Calculated properties

1. Pd2Ta (space group I4/mmm): N12 bulk modulus 217 GPa
2. Ca2Ge3O8 (space group C2/m): rigid-ion Morse (force field) bulk modulus 149 GPa